Sc$_3$Ir$_2$Zn in P4/mmm; r²SCAN; cell volume per atom 17.2 A^3/atom
Mg$_3$Hf$_2$ in R$\bar{3}$m; PBEsol; cell volume per atom 22.2 A^3/atom
In3GaN4 in I-42m; r²SCAN; cell volume per atom 14.5 A^3/atom
Mg3Al in Fmmm; EAM (force field); cell volume per atom 21.0 A^3/atom
CaHf$_2$Ir$_2$ in I4/mmm; PBEsol; cell volume per atom 21.5 A^3/atom
Ru$_2$PtCuAl$_2$ in Cmmm; MACE-MPA-0 (machine-learned potential); cell volume per atom 13.5 A^3/atom
Rh$_2$AgAu$_3$Zn$_6$ in I4mm; PBEsol; cell volume per atom 14.5 A^3/atom
orthorhombic RbK2V3Cl18 in Imm2; SevenNet-0 (machine-learned potential); cell volume per atom 31.2 A^3/atom
Y2Mn2Ga2B in C2/m; PBEsol; cell volume per atom 16.2 A^3/atom
ZnCd$_2$In$_3$P$_3$Se$_3$ in Cm; PBEsol; cell volume per atom 25.8 A^3/atom
TaNb7N12 in Pm; r²SCAN; cell volume per atom 10.0 A^3/atom
GaSnBi in I4mm; PET-OMat-S (machine-learned potential); cell volume per atom 26.6 A^3/atom
In4GaAs2N3 in C2/m; PBEsol; cell volume per atom 16.4 A^3/atom
Ta$_3$In in Pm$\bar{3}$n; PBEsol; cell volume per atom 18.2 A^3/atom
FeCo$_2$Al$_3$ in P4/mmm; PBEsol; cell volume per atom 11.3 A^3/atom
tetragonal HoCo2Si2 in I4/mmm; r²SCAN; cell volume per atom 14.3 A^3/atom